First-principles data

Ba2CP2Br2 in No. 12; DFT (r2SCAN); average P nearest-neighbor distance: 1.636 Å